Calculated properties

monoclinic ordered WS1.5Se0.5 (space group Cm), isolated sheet, 2 layers thick by PBE+D3(BJ) → computed direct gap Eg,dir 1.354 eV